Relaxed structures from a DFT study of B on Si's site next to a vacancy of Si in SiC (F-43m); 3C polytype

They can include metastable forms, forms that only their symmetry keeps from distorting, and reference structures, such as a clean host or a free molecule. Many lattices were held, and may come from another functional. Learned potentials proposed many of the starting structures, and made any amorphous part.

A supercell with the defect (1 B, 108 C and 106 Si atoms, charge -1, net moment 2 μB), relaxed in HSE06:
215
Lattice="0 13.0701 0 -13.0701 0 0 0 0 13.0701" pbc="T T T"
Si -2.176 2.175 0.008
C -7.637 1.086 1.075
C -3.272 1.092 1.092
C -9.798 3.258 1.072
C -5.449 3.268 1.088
C -1.091 3.268 1.091
C -11.98 5.442 1.086
C -7.626 5.445 1.086
C -3.267 5.448 1.088
C -9.803 7.625 1.087
C -5.449 7.621 1.088
C -1.084 7.631 1.084
C -11.973 9.826 1.07
C -7.623 9.802 1.089
C -3.277 9.793 1.085
C -9.794 11.982 1.093
C -5.446 11.981 1.087
C -11.863 1.192 1.196
C -1.207 11.863 1.207
Si -6.543 0.001 2.169
Si -2.184 0.013 2.184
Si -8.718 2.174 2.169
Si -4.361 2.179 2.178
Si -0.008 2.175 2.176
Si -10.891 4.343 2.166
Si -6.538 4.355 2.177
Si -2.177 4.357 2.177
Si -13.067 6.536 2.173
Si -8.716 6.534 2.176
Si -4.357 6.535 2.177
Si -10.889 8.725 2.167
Si -6.536 8.713 2.177
Si -2.176 8.716 2.176
Si -13.057 10.891 2.18
Si -8.712 10.895 2.175
Si -4.357 10.893 2.176
Si -10.882 13.059 2.182
C -9.79 1.087 3.279
C -5.451 1.09 3.266
C -1.092 1.092 3.272
C -11.981 3.273 3.273
C -7.626 3.266 3.265
C -3.268 3.269 3.268
C -9.804 5.442 3.263
C -5.447 5.446 3.267
C -1.088 5.448 3.267
C -11.978 7.629 3.262
C -7.625 7.624 3.267
C -3.267 7.624 3.267
C -9.801 9.804 3.267
C -5.447 9.802 3.268
C -1.085 9.793 3.277
C -11.976 11.978 3.272
C -7.623 11.98 3.268
C -3.279 11.981 3.279
Si -13.068 0 4.356
Si -8.709 -0.001 4.362
Si -4.364 0.002 4.364
Si -10.89 2.176 4.356
Si -6.538 2.178 4.357
Si -2.178 2.179 4.361
Si -13.069 4.358 4.36
Si -8.716 4.354 4.355
Si -4.358 4.357 4.358
Si -10.89 6.535 4.354
Si -6.536 6.535 4.357
Si -2.178 6.535 4.357
Si -13.067 8.71 4.361
Si -8.714 8.714 4.357
Si -4.356 8.714 4.356
Si -10.889 10.892 4.36
Si -6.537 10.892 4.358
Si -2.176 10.893 4.357
C -11.98 1.089 5.445
C -9.802 3.267 5.447
C -5.446 3.268 5.446
C -1.088 3.268 5.449
C -11.978 5.446 5.45
C -7.625 5.446 5.445
C -3.267 5.446 5.446
C -9.803 7.626 5.448
C -5.446 7.624 5.446
C -1.088 7.621 5.449
C -11.979 9.802 5.449
C -7.626 9.803 5.448
C -3.268 9.802 5.446
C -9.801 11.98 5.449
C -1.088 11.981 5.446
C -7.623 1.09 5.45
C -3.266 1.09 5.451
C -5.453 11.981 5.453
Si -10.891 0 6.541
Si -6.545 0 6.545
Si -2.169 0.001 6.543
Si -13.065 2.175 6.543
Si -8.717 2.175 6.54
Si -4.357 2.178 6.538
Si -10.891 4.349 6.543
Si -6.537 4.356 6.537
Si -2.177 4.355 6.538
Si -13.068 6.534 6.538
Si -8.715 6.535 6.537
Si -4.357 6.535 6.536
Si -10.89 8.72 6.543
Si -6.537 8.714 6.537
Si -2.177 8.713 6.536
Si -13.066 10.896 6.54
Si -8.717 10.894 6.543
Si -4.358 10.892 6.536
C -9.801 1.089 7.624
C -5.45 1.089 7.623
C -1.075 1.086 7.637
C -11.975 3.256 7.635
C -7.625 3.268 7.624
C -3.265 3.266 7.626
C -9.802 5.446 7.625
C -5.446 5.445 7.625
C -1.087 5.445 7.626
C -11.98 7.624 7.625
C -7.626 7.626 7.626
C -3.267 7.624 7.625
C -9.805 9.813 7.636
C -5.448 9.803 7.626
C -1.089 9.802 7.623
C -11.98 11.98 7.625
C -7.637 11.983 7.636
C -3.268 11.98 7.622
Si -13.031 0.007 8.747
Si -8.743 0 8.743
Si -4.363 -0.001 8.709
Si -10.893 2.145 8.745
Si -6.54 2.175 8.716
Si -2.169 2.174 8.718
Si -13.064 4.35 8.714
Si -8.717 4.352 8.717
Si -4.355 4.354 8.716
Si -10.891 6.535 8.716
Si -6.537 6.535 8.714
Si -2.176 6.533 8.715
Si -13.069 8.716 8.714
Si -8.717 8.721 8.717
Si -4.357 8.714 8.714
Si -10.888 10.924 8.743
Si -6.544 10.894 8.716
Si -2.175 10.894 8.711
C -7.624 1.089 9.801
C -3.279 1.087 9.79
C -9.801 3.267 9.8
C -5.447 3.267 9.802
C -1.072 3.258 9.798
C -11.979 5.446 9.802
C -7.626 5.446 9.802
C -3.263 5.442 9.804
C -9.803 7.626 9.803
C -5.448 7.626 9.803
C -1.088 7.625 9.803
C -11.981 9.802 9.797
C -7.636 9.813 9.805
C -3.267 9.804 9.8
C -5.449 11.98 9.801
C -1.093 11.982 9.793
C -11.9 1.019 9.865
C -9.858 12.037 9.858
B -10.882 0.024 10.882
Si -6.541 0 10.891
Si -13.017 2.136 10.886
Si -8.745 2.145 10.893
Si -4.356 2.176 10.89
Si -10.89 4.349 10.89
Si -6.543 4.349 10.891
Si -2.166 4.343 10.891
Si -13.067 6.534 10.892
Si -8.716 6.535 10.891
Si -4.354 6.535 10.89
Si -10.892 8.722 10.892
Si -6.544 8.72 10.89
Si -2.167 8.725 10.889
Si -13.052 10.938 10.882
Si -8.744 10.924 10.887
Si -4.36 10.892 10.889
Si -2.182 13.059 10.882
C -11.748 11.976 11.748
C -9.865 1.019 11.9
C -1.196 1.192 11.863
C -5.446 1.089 11.98
C -11.977 3.264 11.977
C -7.635 3.256 11.975
C -3.273 3.272 11.981
C -9.803 5.446 11.978
C -5.45 5.446 11.978
C -1.086 5.442 11.98
C -11.98 7.627 11.98
C -7.625 7.624 11.979
C -3.262 7.629 11.978
C -9.798 9.802 11.98
C -5.449 9.802 11.979
C -1.071 9.826 11.973
C -7.626 11.981 11.98
C -3.272 11.978 11.976
Si -8.747 0.007 13.031
Si -10.886 2.136 13.017
Si -4.356 0 13.068
Si -6.543 2.175 13.065
Si -13.064 4.345 13.064
Si -8.714 4.35 13.064
Si -4.36 4.358 13.069
Si -10.892 6.534 13.067
Si -6.538 6.534 13.068
Si -2.173 6.536 13.067
Si -13.064 8.728 13.064
Si -8.714 8.716 13.068
Si -4.361 8.71 13.067
Si -10.882 10.938 13.052
Si -6.54 10.896 13.066
Si -2.181 10.891 13.056

A supercell with the defect (1 B, 108 C and 106 Si atoms, charge -1), relaxed in HSE06:
215
Lattice="0 13.0701 0 -13.0701 0 0 0 0 13.0701" pbc="T T T"
Si -2.19 2.189 0.014
Si -4.364 4.363 -0.001
C -7.636 1.085 1.075
C -3.276 1.095 1.093
C -9.799 3.258 1.072
C -5.451 3.269 1.088
C -1.094 3.273 1.092
C -11.981 5.443 1.086
C -7.626 5.445 1.086
C -3.268 5.449 1.089
C -9.802 7.624 1.087
C -5.449 7.621 1.088
C -1.085 7.63 1.085
C -11.971 9.823 1.069
C -7.622 9.801 1.089
C -3.278 9.793 1.086
C -9.793 11.98 1.091
C -5.447 11.981 1.088
C -11.867 1.199 1.191
C -1.214 11.866 1.202
Si -6.544 0.001 2.169
Si -2.19 0.018 2.185
Si -8.718 2.174 2.168
Si -4.364 2.182 2.18
Si -0.013 2.181 2.176
Si -10.891 4.345 2.166
Si -6.539 4.357 2.177
Si -2.179 4.361 2.179
Si -13.067 6.537 2.174
Si -8.715 6.534 2.175
Si -4.358 6.536 2.178
Si -10.889 8.725 2.166
Si -6.536 8.714 2.177
Si -2.176 8.716 2.175
Si -13.052 10.89 2.175
Si -8.712 10.894 2.174
Si -4.358 10.893 2.176
Si -10.882 13.055 2.175
C -9.794 1.087 3.274
C -5.452 1.09 3.267
C -1.093 1.093 3.269
C -11.982 3.273 3.272
C -7.627 3.266 3.265
C -3.269 3.269 3.269
C -9.804 5.441 3.263
C -5.447 5.446 3.267
C -1.088 5.449 3.268
C -11.978 7.628 3.262
C -7.625 7.623 3.267
C -3.267 7.625 3.267
C -9.801 9.804 3.266
C -5.447 9.802 3.268
C -1.086 9.796 3.273
C -11.978 11.979 3.268
C -7.623 11.98 3.268
C -3.279 11.983 3.277
Si -13.068 0.001 4.354
Si -4.364 0.002 4.364
Si -10.892 2.176 4.355
Si -6.539 2.178 4.358
Si -2.179 2.18 4.361
Si -8.716 4.354 4.355
Si -4.358 4.358 4.358
Si 0.001 4.359 4.36
Si -10.891 6.535 4.354
Si -6.537 6.535 4.357
Si -2.177 6.537 4.358
Si -13.066 8.711 4.36
Si -8.714 8.714 4.357
Si -4.356 8.714 4.356
Si -10.889 10.892 4.358
Si -6.536 10.892 4.358
Si -2.176 10.894 4.356
Si -8.71 13.068 4.361
C -11.981 1.088 5.445
C -7.624 1.089 5.449
C -9.803 3.266 5.447
C -5.447 3.267 5.447
C -1.087 3.267 5.45
C -11.979 5.445 5.449
C -7.625 5.445 5.445
C -3.267 5.446 5.447
C -9.803 7.626 5.447
C -5.446 7.624 5.446
C -1.087 7.622 5.448
C -11.979 9.803 5.448
C -7.626 9.803 5.447
C -3.267 9.803 5.446
C -9.802 11.98 5.447
C -1.087 11.982 5.446
C -3.266 1.089 5.451
C -5.452 11.981 5.452
Si -10.891 0 6.542
Si -6.544 -0.001 6.544
Si -2.168 0.001 6.544
Si -13.065 2.175 6.544
Si -8.718 2.175 6.541
Si -4.356 2.178 6.539
Si -10.891 4.348 6.543
Si -6.537 4.355 6.537
Si -2.176 4.356 6.539
Si -13.068 6.534 6.538
Si -8.715 6.535 6.536
Si -4.356 6.535 6.536
Si -10.89 8.721 6.543
Si -6.536 8.714 6.536
Si -2.176 8.715 6.536
Si -13.065 10.896 6.541
Si -8.716 10.894 6.543
Si -4.357 10.893 6.537
C -9.801 1.088 7.624
C -5.449 1.089 7.623
C -1.075 1.085 7.638
C -11.975 3.254 7.636
C -7.625 3.267 7.624
C -3.265 3.265 7.627
C -9.802 5.444 7.625
C -5.445 5.445 7.625
C -1.086 5.444 7.626
C -11.979 7.623 7.623
C -7.625 7.625 7.625
C -3.266 7.623 7.625
C -9.805 9.812 7.634
C -5.447 9.803 7.625
C -1.088 9.803 7.623
C -11.98 11.981 7.627
C -7.634 11.983 7.633
C -3.266 11.98 7.624
Si -10.894 2.142 8.748
Si -6.54 2.175 8.716
Si -2.168 2.174 8.719
Si -13.064 4.35 8.715
Si -8.717 4.351 8.716
Si -4.355 4.354 8.715
Si -10.89 6.535 8.714
Si -6.536 6.535 8.714
Si -2.175 6.534 8.715
Si -13.065 8.716 8.714
Si -8.716 8.72 8.715
Si -4.356 8.714 8.714
Si -10.884 10.924 8.745
Si -6.543 10.894 8.714
Si -2.172 10.895 8.715
Si -8.741 13.066 8.741
Si -4.361 13.068 8.71
Si -13.031 0.007 8.751
C -7.623 1.089 9.799
C -3.277 1.088 9.795
C -9.801 3.266 9.801
C -5.447 3.267 9.802
C -1.073 3.257 9.803
C -11.979 5.446 9.802
C -7.625 5.445 9.801
C -3.263 5.442 9.803
C -9.802 7.624 9.802
C -5.447 7.626 9.802
C -1.087 7.625 9.802
C -11.98 9.798 9.795
C -7.634 9.812 9.804
C -3.267 9.804 9.801
C -5.449 11.98 9.8
C -1.089 11.983 9.801
C -11.903 1.016 9.871
C -9.852 12.041 9.854
B -10.873 0.005 10.88
Si -6.542 0 10.89
Si -13.014 2.138 10.888
Si -8.744 2.143 10.892
Si -4.358 2.178 10.892
Si -6.543 4.349 10.89
Si -2.168 4.346 10.892
Si -10.889 4.351 10.889
Si -13.066 6.535 10.891
Si -8.714 6.535 10.89
Si -4.355 6.535 10.89
Si -10.889 8.722 10.891
Si -6.544 8.719 10.889
Si -2.166 8.724 10.889
Si -13.037 10.937 10.889
Si -8.743 10.923 10.884
Si -4.362 10.89 10.888
Si -2.183 13.054 10.886
C -11.743 11.96 11.759
C -9.863 1.018 11.9
C -1.211 1.207 11.874
C -5.447 1.089 11.98
C -11.976 3.267 11.977
C -7.635 3.256 11.974
C -3.279 3.279 11.982
C -9.802 5.446 11.978
C -5.451 5.447 11.978
C -1.086 5.444 11.981
C -11.979 7.627 11.98
C -7.623 7.622 11.979
C -3.262 7.628 11.978
C -9.789 9.794 11.981
C -5.449 9.801 11.979
C -1.071 9.823 11.973
C -7.624 11.98 11.979
C -3.275 11.977 11.977
Si -8.747 0.006 13.031
Si -10.881 2.139 13.011
Si -10.878 10.932 13.039
Si -4.358 0.001 13.068
Si -6.544 2.176 13.065
Si -13.065 4.348 13.064
Si -8.713 4.351 13.063
Si -10.891 6.535 13.066
Si -6.538 6.534 13.067
Si -2.174 6.537 13.067
Si -13.063 8.728 13.063
Si -8.711 8.714 13.066
Si -4.362 8.709 13.066
Si -6.541 10.895 13.065
Si -2.185 10.886 13.051
